Computed values

1. Ba2Au4In3Sb in C222, No. 21, Ga_In (5-fold site), 1 in 9: DFT-PBEsol density of states within about 0.4 eV of the Fermi level 0.519 states/eV per atom
2. Ta4Nb in I4/m, No. 87, neutral v_Ta, 25-atom cell: r2SCAN+SOC density of states within about 0.4 eV of the Fermi level 1.278 states/eV per atom
3. ZrTiPd6 in P63/mmc, No. 194: rev-vdW-DF2 density of states within about 0.4 eV of the Fermi level 0.379 states/eV per atom
4. Rb2VCl5Br in I4mm, No. 107, neutral vanadium self-interstitial, 36-atom cell: DFT-r2SCAN (remark: doubtful: the run may have ended in a false, metastable or unconverged electronic or spin state) density of states within about 0.4 eV of the Fermi level 0.369 states/eV per atom, largest spin moment on one atom 2.151 μB
5. IrAl2O6 in P42/mnm, Zn substituting for Al, 1 in 8: DFT (LDA) density of states within about 0.4 eV of the Fermi level 0.444 states/eV per atom
6. Y4SiSb2 in I-42d, No. 122, Lu_Y, 1 in 16: r2SCAN+D3(BJ) density of states within about 0.4 eV of the Fermi level 0.765 states/eV per atom
7. Nb4CoNi5Al2 in Amm2: optB88-vdW density of states within about 0.4 eV of the Fermi level 1.248 states/eV per atom
8. MgSn4Se5 in C2/m, No. 12: HISS density of states within about 0.4 eV of the Fermi level 0.033 states/eV per atom
9. HfNi4Au in F-43m, No. 216, Co_Ni, 1 in 16: DFT-r2SCAN density of states within about 0.4 eV of the Fermi level 0.702 states/eV per atom, spin polarisation near the Fermi level -21.94 %, net spin moment of the cell 3.436 μB, largest spin moment on one atom 1.620 μB
10. YScRhPt in P4mm, No. 99, neutral v_Rh, 32-atom cell: DFT-r2SCAN density of states within about 0.4 eV of the Fermi level 0.496 states/eV per atom
11. Sc2CoAs in Amm2, Zn substituting for As, 1 in 6: AM05 density of states within about 0.4 eV of the Fermi level 0.716 states/eV per atom
12. ScZrRuCo in F-43m, No. 216, Pd_Co, 1 in 8: DFT-HSE06 density of states within about 0.4 eV of the Fermi level 0.347 states/eV per atom, spin polarisation near the Fermi level 10.70 %, net spin moment of the cell 4.418 μB, largest spin moment on one atom 1.700 μB
13. CrIr2Rh in I-4m2, No. 119, neutral v_Ir (site 1 of 2), 32-atom cell: DFT-PBEsol density of states within about 0.4 eV of the Fermi level 1.004 states/eV per atom, spin polarisation near the Fermi level 18.67 %, largest spin moment on one atom 1.594 μB
14. WTi3O8 in C2: r2SCAN+D3(BJ)-ATM density of states within about 0.4 eV of the Fermi level 0.417 states/eV per atom, spin polarisation near the Fermi level 64.75 %, largest spin moment on one atom 0.362 μB
15. V2MoSi in P42/mmc, Hf substituting for V, 1 in 16: DFT-HSE06 (remark: doubtful: the average over energy may be far from the value at the Fermi level itself, and can even change the other way) density of states within about 0.4 eV of the Fermi level 0.550 states/eV per atom
16. BaTaRuAs2 in I-4m2, No. 119, Ge_As, 1 in 10: r2SCAN+SOC density of states within about 0.4 eV of the Fermi level 0.455 states/eV per atom
17. Lu5Tl3 in P63/mcm, No. 193, neutral O_i, 32-atom cell: DFT-r2SCAN density of states within about 0.4 eV of the Fermi level 0.738 states/eV per atom
18. 1T-zirconium ditelluride in P-3m1, No. 164, Ir_Zr, 1 in 9: DFT (LDA) density of states within about 0.4 eV of the Fermi level 0.316 states/eV per atom
19. ZrWN2 in P-6, No. 174: TPSS density of states within about 0.4 eV of the Fermi level 0.170 states/eV per atom
20. NbRu2Al in Fm-3m, No. 225, Ag_Al, 12.5% Ag: DFT-PBEsol density of states within about 0.4 eV of the Fermi level 0.386 states/eV per atom
21. Pd6MgIn in Cmmm, No. 65: DFT-r2SCAN density of states within about 0.4 eV of the Fermi level 0.686 states/eV per atom, shear modulus (Hill average) 44.51 GPa, Young's modulus (Hill average) 121.7 GPa, energy of mixing from Pd3In and Pd3Mg in the I4/mmm structure 4.391 meV/atom, Poisson's ratio (Hill average) 0.367, longitudinal speed of sound in a polycrystal 4.543 km/s
22. Ni3Fe in P4/nmm, No. 129, Pd_Ni (site 1 of 3), 16.7% Pd: MS-B86bl density of states within about 0.4 eV of the Fermi level 1.019 states/eV per atom, spin polarisation near the Fermi level -65.01 %, net spin moment of the cell 9.318 μB, largest spin moment on one atom 2.741 μB
23. Nb3Te4 in P63/m, No. 176, Au_Nb, 1 in 12: rev-vdW-DF2 density of states within about 0.4 eV of the Fermi level 0.458 states/eV per atom
24. Sc3PTe in P21/m, No. 11, Br_Te, 1 in 6: rev-vdW-DF2 density of states within about 0.4 eV of the Fermi level 0.849 states/eV per atom
25. Ti4NbCN4 in R-3m, No. 166: DFT-HSE06 density of states within about 0.4 eV of the Fermi level 0.307 states/eV per atom
26. RhSn2 in I4/mcm, No. 140, Nb_Rh, 1 in 8: AM05 density of states within about 0.4 eV of the Fermi level 0.411 states/eV per atom
27. BeCuS2 in P-4m2: DFT-r2SCAN density of states within about 0.4 eV of the Fermi level 0.481 states/eV per atom
28. Ta3VN3 in Fmm2, No. 42: BEEF-vdW density of states within about 0.4 eV of the Fermi level 0.495 states/eV per atom
29. CoNiSnSb in Pmma: DFT-HSE06 density of states within about 0.4 eV of the Fermi level 0.332 states/eV per atom, highest zone-centre vibration of the computed cell 290.5 cm⁻¹
30. Sc2Ge2Te5 in R3m, neutral Ge vacancy (site 2 of 2), 36-atom cell: r2SCAN+rVV10 density of states within about 0.4 eV of the Fermi level 0.222 states/eV per atom
31. WTi7Si5Ge3 in Pm, No. 6, neutral v_Ti (site 3 of 7), 32-atom cell: DFT-PBEsol density of states within about 0.4 eV of the Fermi level 0.638 states/eV per atom
32. Na2AgPbCl6 in R3, No. 146, Mg_Na (site 1 of 2), 1 in 8: DFT-r2SCAN density of states within about 0.4 eV of the Fermi level 0.315 states/eV per atom